formula  case  theory  remark  result
the aqueous reaction SiF3(SiH2CH3) + H2O2 → SiF3(OSiH2CH3) + H2O  undissociated molecules at 1 mol/L in pure water, no explicit solvent  r2SCAN-D4/SMD//B3LYP-D4  checked against only a few measurements  Gibbs energy of reaction at 25 °C -539.0 kJ/mol
conversion of H2O2 and GeH(OH)(SiH3)2 to H2O and GeH(OOH)(SiH3)2 in an aqueous medium  undissociated molecules at 1 mol/L in pure water, no explicit solvent  ωB97M-V/C-PCM//B3LYP-D4  checked against only a few measurements  Gibbs energy of reaction at 25 °C 3.0 kJ/mol
H2O + Ga(OH)2(OGaCl2(H2O))(H2O) = GaCl2(OH)(H2O) + Ga(OH)3(H2O) (aqueous, left to right)  undissociated molecules at 1 mol/L in pure water, no explicit solvent  ωB97M-V/SMD//B3LYP-D4  checked against only a few measurements  Gibbs energy of reaction at 25 °C 38.1 kJ/mol; electronic energy of reaction 62.8 kJ/mol
conversion of H2O and Ge(OH)(OGeH3)3 to GeH3(OH) and Ge(OH)2(OGeH3)2 in an aqueous medium  undissociated molecules at 1 mol/L in pure water, no explicit solvent  ωB97M-V/C-PCM//B3LYP-D4  checked against only a few measurements  Gibbs energy of reaction at 25 °C -1.7 kJ/mol